[hybrid DFT (HSE06)] CdZn₃Te₄ (cadmium zinc telluride) [Cm], (010) surface, 10.9 Å film: computed min. direct gap = 2.403 eV
[HISS] LaPdGa [P-62m], In substituting for Pd (next to 3 Ga and 6 La), 11.1% In: DOS near EF (about ±0.4 eV) = 0.477 states/eV per atom